Simulation summary

Calculations on rhombohedral ordered Mg₀.₅Cd₀.₅Te(112̄0) (R3m) (4.6 Å thin film) with r2SCAN+rVV10+SOC (remark: doubtful: it includes the strain energy of another functional's geometry) yield a specific surface energy of 0.4 J/m2.